We ran PBEsol+SOC on tetragonal CrFe2Ni [No. 123] (at 2.5 GPa) (remark: doubtful) and found that its calculated band gap is 0.00 eV.
When rhombohedral Al3As3GaSb [No. 160] (uniaxial [1-100] strain of -3.6%) is calculated with PBEsol, the lowest optical phonon at the zone centre (negative if imaginary) is 40.73 cm⁻¹.